Sb4Te3SeBr4 [No. 156] by SCAN+rVV10 -> energy of mixing from SbTeBr and SbSeBr in the P3m1 structure 3.410 meV/atom